Computed values

1. Ni3PdSi4 in P21/m: r2SCAN meta-GGA electrons per atom (filled shells, Ni 3d) 8.9, band centre from the Fermi level (filled shells, Ni 3d) -3.00 eV, electrons per atom (filled shells, Pd 4d) 9.2, band centre from the Fermi level (filled shells, Pd 4d) -4.88 eV, electrons per atom (filled shells, Si 3p) 2.8, band centre from the Fermi level (filled shells, Si 3p) -4.65 eV